First-principles data

stannous oxide, In_Sn center in a sheet, 12.5% In doping by DFT (r2SCAN) => WF 4.90 eV
In5GaP5Sb (P3m1) by PET-OMat-S (machine-learned potential) => shear modulus (VRH average) 27.19 GPa, E_VRH 69.86 GPa, C11 91.51 GPa, C12 34.87 GPa, C13 31.27 GPa, C33 109.1 GPa
tetragonal PbCaRu2O6 (I-42m, tetragonal) by DFT (PBE) => formation enthalpy -1.37 eV atom⁻¹
IrO2 (P42/mnm), neutral B interstitial, 24-atom cell by DFT (LDA) => density of states N(E) averaged over approximately E_F ± 0.4 eV 0.397 states/eV per atom
trigonal BiSbTe2 (P3m1, trigonal), Mo_Sb center (site 3 of 3), 1 out of 9 by DFT (PBE) (remark: doubtful: it includes the strain energy of another functional's geometry) => ΔE_sub 2.86 eV
monoclinic HfZrTi2Si8 (Cm, monoclinic), As_Si center (site 5 of 6), 1 out of 16 by PET-OMat-S (machine-learned potential) => ΔE_sub 0.48 eV
Ca2AgSi, (010)-oriented film, with a thickness of about 8 Å, orientation given in the ordered crystal's own axes by DFT (PBE) => WF 2.96 eV
monoclinic PdSeS (P21/c, monoclinic), (010) surface plane, 5.7-Å-thick slab by DFT (PBEsol) => average nearest-neighbour interatomic distance 2.262 Å, geometric slab thickness excluding atomic radii 4.838 Å, closest atom–atom distance 2.122 Å